DFT results

With transition-state theory on rev-vdW-DF2//r²SCAN+rVV10 (no better than guessing on published processes), we obtain for the initial uptake of (diisopropylamino)silane after the inhibitor (dimethylamino)trimethylsilane (100 Pa; a layer with a one-molecule gap in each cell wherever it stays) on bare Mo(110) vs. amorphous Si3N4, NH2 and NH densities 4.3 and 4.3 nm⁻² (gas-phase precursor at a pressure of 10 Pa) (remark: this method missed its lab check on sticking probabilities; first steps on ideal surfaces, not a film's selectivity; one patch of a glass that a learned potential made; the slab has a lower form; this approach missed its lab check on selectivity; uptake on Mo(110) may be too high; uptake on Si3N4 may be too low) a log10(R_Mo(110)/R_Si3N4) for uptake at 150 °C of 13.3, a log10(R_Mo(110)/R_Si3N4) for uptake at 250 °C of 12.0 and a log10(R_Mo(110)/R_Si3N4) for uptake at 350 °C of 11.1.